Task: estimate the r2SCAN+U result for orthorhombic Cr2SiO4 (chromium(II) orthosilicate) (Fddd, orthorhombic).
Answer: energy separation to the next valence band of the same spin 0.00 eV

Task: estimate the r2SCAN+U result for monoclinic CrCl2 (chromium(II) chloride) (P21/c, monoclinic).
Answer: energy separation to the next valence band of the same spin 0.08 eV

Task: estimate the r2SCAN+U result for CoV3O8 (Iba2).
Answer: energy separation to the next valence band of the same spin 0.03 eV

Task: estimate the r2SCAN+U result for tavorite LiMn(PO4)F.
Answer: energy separation to the next valence band of the same spin 0.39 eV

Q: What does r2SCAN+rVV10 give for BiMnSe2Cl (C2/m)?
A: The energy separation to the next valence band of the same spin is 0.16 eV.

Task: estimate the r²SCAN result for Bi2CuO4 (P4/ncc).
Answer: energy separation to the next valence band of the same spin 0.10 eV

Task: estimate the r²SCAN result for hexagonal Y4MnOSe6 (P63mc, hexagonal).
Answer: energy separation to the next valence band of the same spin 0.00 eV

Task: estimate the r2SCAN+U result for Ca2NbVO6 (P-1).
Answer: energy separation to the next valence band of the same spin 0.00 eV

Q: What does r2SCAN+rVV10 give for monoclinic Rb3TlNp2S6 (C2/m, monoclinic)?
A: The energy separation to the next valence band of the same spin is 0.18 eV.

Q: What does r²SCAN give for Ba2AcPuO6 (P21/c)?
A: The energy separation to the next valence band of the same spin is 0.00 eV.

Q: What does r²SCAN give for triclinic KAg5F8 (P1, triclinic)?
A: The energy separation to the next valence band of the same spin is 0.02 eV.

Task: estimate the r2SCAN+rVV10 result for Rb4LaCe3Se8 (R-3m).
Answer: energy separation to the next valence band of the same spin 0.00 eV and E_VBM − E_VBM(opposite spin) 0.02 eV